1. scandium indium oxide (Sc4In2O9) (P-3c1): HSE mean atomic volume 12 Å^3/atom
2. Li2Ir (P6/mmm): r²SCAN mean atomic volume 13 Å^3/atom